Calculated properties

gallium nitride (GaN), complex formed by Mg at the Ga position and Li at the Ga position, charge -1, C1 but nearly Cs symmetry, local vibrational mode: the 4th highest of 5, in a phonon gap; r2SCAN meta-GGA; angle of the motion from the c axis (for the defect's Li): 74 degrees